At the DFT (r2SCAN) level, CoSn8 in P-62m, hexagonal shows a width of the hyperbolic frequency range of 0.00 eV and an average interband contribution to Im(ε) in the 800–2500 nm range of 75.
At the DFT (r2SCAN) level, YPd2Zn3 in P6/mmm, hexagonal shows a width of the hyperbolic frequency range of 0.00 eV and an average interband contribution to Im(ε) in the 800–2500 nm range of 27.
According to DFT (r2SCAN), Pd5ZnAl4 in P4/mmm, tetragonal has a width of the hyperbolic frequency range of 0.00 eV and an average interband contribution to Im(ε) in the 800–2500 nm range of 13.
At the DFT (r2SCAN) level, La6SnSb in P4/mmm, tetragonal shows a width of the hyperbolic frequency range of 0.00 eV and an average interband contribution to Im(ε) in the 800–2500 nm range of 43.
According to DFT (r2SCAN), FeNi2 in I4_1/amd, tetragonal has a width of the hyperbolic frequency range of 0.00 eV and an average interband contribution to Im(ε) in the 800–2500 nm range of 27.
At the DFT (r2SCAN) level, Sc2RuGa2 in C2/m, monoclinic shows a width of the hyperbolic frequency range of 0.00 eV and an average interband contribution to Im(ε) in the 800–2500 nm range of 36.
According to DFT (r2SCAN), Y3Mg3IrCuAl in P-6 has a width of the hyperbolic frequency range of 0.00 eV and an average interband contribution to Im(ε) in the 800–2500 nm range of 41.
According to DFT (r2SCAN), CaIrO3 in R-3c has a width of the hyperbolic frequency range of 0.00 eV and an average interband contribution to Im(ε) in the 800–2500 nm range of 4.7.